Calculations on CsK3S4Se2 (Cm) with PBE (remark: doubtful: it includes the strain energy of another functional's geometry) yield an enthalpy of mixing ΔH_mix from the Cm end members CsK3Se6 and CsK3S6 of 5.157 meV atom⁻¹.